Compound	Space group	System	Functional	Result
Ca₂Ta₂O₇	C2/m	calculated at 300 K	r2SCAN	single-grain lattice thermal conductivity κ_l (a axis, 100 nm grain) 4.1 W/m-K; single-grain lattice thermal conductivity κ_l (b axis, 100 nm grain) 2.8 W/m-K; c-axis lattice thermal conductivity of a single 100 nm grain 3.2 W/m-K
K₂SiP₂	Ibam	-	r2SCAN+rVV10	vibrational free energy at 50 K 39 meV atom⁻¹; vibrational free energy at 100 K 35 meV atom⁻¹; vibrational free energy at 200 K 17 meV atom⁻¹; vibrational free energy at 298 K -10 meV atom⁻¹; vibrational free energy at 600 K -136 meV atom⁻¹; vibrational free energy at 1000 K -361 meV atom⁻¹